Simulation summary

| formula | system | functional | remark | Cu 2p3/2 core-level binding energy relative to E_F (calibrated against one experimental peak) [eV] | Cu 2p3/2 chemical shift referenced to the substrate's own Cu 2p3/2 line [eV] |
|---|---|---|---|---|---|
| bare Cu(111) | surface Cu atom (bonded to 9 Cu, and to C of the adsorbate; 0.1 Å above the adsorbate-free surface's top heavy atom; one of 3 alike) beside the adsorbed product of the step Pt(MeCp)Me3 → Pt(MeCp)Me2* + Me*, coverage 1.14 per nm² | PBEsol ΔSCF on r²SCAN+rVV10 geometries | its lab check passed, but had no case like this; the product may have lower forms | 932.65 | -0.16 |